Computed values

[r2SCAN+D3(BJ)] Hf2SnSSe5 (Cm), isolated sheet, thickness 1 layer: E_form = -1.10 eV/atom
[HSE06] Zr2MoSi6 (001) (C222), film 13.4 angstroms in thickness: computed VBM–CBM gap = 0.00 eV